| Compound | Case | Theory | Magnetic moment within the O's atomic spheres (at 61.06 fs) [μB] | Magnetic moment within the O's atomic spheres (at 82.06 fs) [μB] | Magnetic moment within the O's atomic spheres (at 105.27 fs) [μB] | Magnetic moment within the O's atomic spheres (at 125.55 fs) [μB] | Magnetic moment within the O's atomic spheres (at 149.55 fs) [μB] |
|---|---|---|---|---|---|---|---|
| bare α-MoO3(010) | recoil ejection of O from the surface, kick along the outward normal to the O atom, which has 2 O-Mo bonds to the surface and lies 1.95 Å below the highest atom, 1.29 nm² cell at 0 K, one trajectory after a recoil of 10.34 eV | r2SCAN molecular dynamics | 1.50 | 1.56 | 1.56 | 1.56 | 1.57 |